IrCoTaMg(1 1 0) slab [F-43m], top layer IrCoTaMg, then IrCoTaMg / r²SCAN / direction-averaged surface stress (tensile positive) 2.6 N/m
RhCr<sub>3</sub>(1 1 0) slab [Pm-3n], top layer a half-occupied layer of Rh, then Cr / r²SCAN / direction-averaged surface stress (tensile positive) 0.5 N/m
Pt5ZnP [P4/mmm], (100) surface, ending in half a plane of Pt2Zn over Pt3P / r²SCAN / direction-averaged surface stress (tensile positive) 2.0 N/m
Na2PdF4 [P21/c], (11-1) surface, ending in F over F and F / r²SCAN / direction-averaged surface stress (tensile positive) 0.3 N/m
In<sub>2</sub>NiY(1 0 0) slab [Cmcm], top layer In2NiY, then In2NiY / r²SCAN / direction-averaged surface stress (tensile positive) 1.7 N/m
Ga<sub>3</sub>Ti<sub>2</sub>Zr<sub>3</sub>(0001) slab [P6<sub>3</sub>/mcm], top layer a half-occupied layer of Ti, then Zr<sub>3</sub>Ga<sub>3</sub> / r²SCAN / direction-averaged surface stress (tensile positive) 0.3 N/m
RuAlSr<sub>4</sub>O<sub>8</sub>(0 1 0) slab [Cmmm], top layer 2 O, then 2 Sr / r²SCAN / direction-averaged surface stress (tensile positive) 1.6 N/m
Ge<sub>5</sub>Se<sub>6</sub>(1 0 -1) slab [C2/m], top layer Ge<sub>5</sub>Se<sub>6</sub>, then Ge<sub>5</sub>Se<sub>6</sub> / r²SCAN / direction-averaged surface stress (tensile positive) 0.1 N/m